Simulation summary

Task: estimate the PBEsol at r²SCAN's lattice result for an arsenic–silicon defect pair (As_Ge–Si_Ge) in tetragonal GeO₂ (charge -1, C2v symmetry).
Answer: ⟨d(Si–O)⟩ over 4 O neighbors of the defect Si 1.764 Å